First-principles data

clean Si-Co-Si trilayer-terminated CoSi₂(111), surface Co atom (bonded to 7 Si, and to C of the adsorbate; 0.5 Å below the adsorbate-free surface's top heavy atom) beside intact adsorbed acetylacetone (enol), adsorbed at an areal density of 0.91/nm²; r2SCAN ΔSCF on r2SCAN+rVV10 geometries (remark: its lab check passed, but had no case like this; its calibration, in a metal, may not carry over); EB(Co 2p3/2) (EF = 0, calibrated to one experimental line) 778.54 eV
clean Co(0001), surface Co atom (bonded to 9 Co, and to Mg of the adsorbate; level with the adsorbate-free surface's top heavy atom; one of 3 alike) beside reacted MgCp2 (split into C5H5Mg (on Co) and C5H5 (on Co)), adsorbed at an areal density of 1.19/nm²; r2SCAN ΔSCF on r2SCAN+rVV10 geometries (remark: its lab check passed, but had no case like this; its calibration, in a metal, may not carry over; other products may be lower; about the mean of a spin-split line); EB(Co 2p3/2) (EF = 0, calibrated to one experimental line) 778.37 eV